First-principles data

Crystal	Space group	Case	Method	Result	expt.
AgInTe2 (silver indium telluride)	No. 122	under uniaxial strain of +2.25% in the [110] direction, other dimensions fixed	DD-RSH-CAM	calculated band gap E_g 1.04 eV	unstrained AgInTe2 (I-42d): band gap = 0.99 eV (300 K, indirect, absorption)
Hf2GaP	Cmcm	-	r²SCAN	average DOS within approximately ±0.2 eV of the Fermi level 0.356 states/eV per atom	-
Ba3BeN2Se	No. 123	-	LDA	volume per atom 24.2 Å3/atom	-
intermetallic Mg2RuGa	No. 194	-	r²SCAN	average DOS within approximately ±0.2 eV of the Fermi level 0.473 states/eV per atom	-